## In<sub>2</sub>Ga<sub>2</sub>N<sub>3</sub>As (Cm, No. 8)
GFN1-xTB (tight binding) results
ω<sub>max</sub>(Γ) of the simulation cell: 401.2 1/cm
mixing enthalpy with respect to Cm In<sub>4</sub>N<sub>3</sub>As and Cm Ga<sub>4</sub>N<sub>3</sub>As: -42.34 meV/atom

## TiSn<sub>2</sub>O<sub>6</sub> (titanium tin oxide) (C222, No. 21)
PBE results
ω<sub>max</sub>(Γ) of the simulation cell: 916.7 1/cm

## Mg2Zn2SiGeS8 (C2/m)
r2SCAN results
ω<sub>max</sub>(Γ) of the simulation cell: 415.6 1/cm
mixing enthalpy with respect to Imma MgZnGeS<sub>4</sub> and Imma MgZnSiS<sub>4</sub>: 0.396 meV/atom

## ordered Mg<sub>0.5</sub>Zn<sub>0.5</sub>O (P4/mmm, No. 123)
PBE results
ω<sub>max</sub>(Γ) of the simulation cell: 483.6 1/cm
mixing enthalpy with respect to Fm-3m MgO and Fm-3m ZnO: -5.248 meV/atom

## LaI<sub>3</sub> (lanthanum iodide) (R-3, No. 148)
PBE+D3(BJ) results
ω<sub>max</sub>(Γ) of the simulation cell: 150.7 1/cm

## ScGaO<sub>3</sub> (scandium gallium oxide) (R-3, No. 148)
MACE-MPA-0 (machine-learned potential) results
ω<sub>max</sub>(Γ) of the simulation cell: 630.2 1/cm

## CaAgAs (P-62m)
r2SCAN results
ω<sub>max</sub>(Γ) of the simulation cell: 237.3 1/cm

## AgBiMo2O8 (I-4)
MACE-MPA-0 (machine-learned potential) results
ω<sub>max</sub>(Γ) of the simulation cell: 831.2 1/cm